First-principles data

We ran DFT-PBEsol on a random distribution of interstitial boron in Al3Sc (scandium trialuminide) (Pm-3m) (5.8 defects per 100 lattice sites) and found that its density ρ is 3.03 g/cm^3 and its volumetric strain with respect to the ideal crystal with an equal number of sites (error bar of at least 0.5 percentage points) is 3.9 %. When an O atom (bonded to 2 In and 1 Ga; 3.77 Å from the defect) at an O vacancy holding one H (charge +1; as H on metal; the missing O was bonded to 4 In; nearest metals In at 2.0 Å, In at 2.2 Å, In at 2.3 Å, In at 2.6 Å and In at 3.6 Å) in a-In-Ga-O (cation ratio In:Ga = 2:1) is calculated with DFT-r2SCAN (remark: not checked against measurements; a learned potential made the glass; without the cell's charged background, about 0.2 eV higher per unit of positive charge; with the core hole its sign may differ), the initial-state O 1s core-level binding energy shift relative to the O average in the defect-free film is -0.48 eV and the defect-induced initial-state shift in the O 1s binding energy of the same atom is 0.10 eV. We ran DD-PBE0 on HSE06 geometries on La on Hf's site next to W on Hf's site in monoclinic HfO2 (P21/c) (charge +2, spin 1/2, about C1 symmetry) and found that its spin population summed over all Hf atoms is -0.03 electrons, its spin population summed over all La atoms is 0.02 electrons, its spin population summed over all O atoms is 1.01 electrons and its spin population summed over all W atoms is 0.00 electrons. When the molybdenum interstitial in zircon-type ZrSiO4 is calculated with DFT-HSE06 (remark: a lower state may be missing; less sure for a partly filled d or f shell; the host's gap may be too narrow; this method missed its lab check), the (3+/2+) thermodynamic transition level above the valence band edge is 2.89 eV, the (3+/2+) thermodynamic transition level below the conduction band edge is 3.56 eV, the (2+/+) thermodynamic transition level above the valence band edge is 4.05 eV, the (2+/+) thermodynamic transition level below the conduction band edge is 2.41 eV, the (+/0) thermodynamic transition level above the valence band edge is 4.93 eV and the (+/0) thermodynamic transition level below the conduction band edge is 1.53 eV. When the etch step (*Si)3Si(OH) + HBr(g) → (*Si)3SiBr + H2O(g) (HBr replacing OH) on Si(111), with one OH on each top Si atom (1.15 nm² cell) is calculated with rev-vdW-DF2//r2SCAN+rVV10 (remark: r2SCAN+rVV10 missed its lab check on barriers; a higher saddle may lie on the way; the saddle covers only a later part of the step), the activation energy from the adsorbed state is 0.48 eV. When SiH3Cl* → SiH2Cl* + H* over Si-terminated tetragonal WSi2(112) in the presence of 4.0 N(CH3)2 per nm² (A = 1.24 nm²) is calculated with optB88-vdW//rev-vdW-DF2 (remark: not checked against measurements), the energy of reaction with all species adsorbed separately is -0.63 eV. We ran PBEsol on HSE06 geometries on an O vacancy with 2 N in place of 2 O beside it (charge 0; 0.6 Å into the amorphous InGaZnO4 from the interface; nearest its centre are In at 1.5 Å, N at 1.8 Å and N at 1.8 Å) in a stack of a-Al2O3-coated a-InGaZnO4 (remark: atoms' shifts narrowly missed their lab check; one small model of the interface; includes a wider rearrangement of the stack) and found that its defect-induced initial-state O 1s core-level shift for one atom 4.9 Å from the defect center is 0.37 eV. We ran BEEF-vdW on rev-vdW-DF2 geometries on an ordered monolayer of the alcohol C12H26O (R-OH → RO* + H*, R = dodecyl, H* on a surface anion) on uncovered (10-10) surface of hexagonal wurtzite-type ZnO (remark: this kind of calculation missed its lab check; at one density or more, protons moved, so the layer isn't quite the equation's product) and found that its most favourable monolayer density in terms of energy per molecule (of 2.98, 3.98 and 4.47) is 3.98 molecules/nm².